Calculations on a neutral vacant S site (site 3 of 3) in Zn<sub>6</sub>S<sub>5</sub>Se (space group C222, orthorhombic) (24-atom cell, from the pure elements) with DFT (PBEsol) yield a formation energy E<sub>f</sub> of 3.69 eV.
With HSEsol, we obtain for Ra<sub>2</sub>TeF<sub>2</sub> (space group I4/mmm, tetragonal) a theoretical energy band gap of 3.14 eV.
Calculations on Pb<sub>2</sub>HgO<sub>2</sub>Cl<sub>2</sub> (space group C2/m, monoclinic) with DFT (r2SCAN) yield an average bond length from Pb to its 3 closest atoms of 2.396 Å.
Calculations on neutral antisite Zr on the Hf sublattice in HfZr<sub>2</sub>TaN<sub>4</sub> (space group P-6m2, hexagonal) (32-atom cell, from the pure elements) with DFT (r2SCAN) yield a formation energy E<sub>f</sub> of -0.02 eV.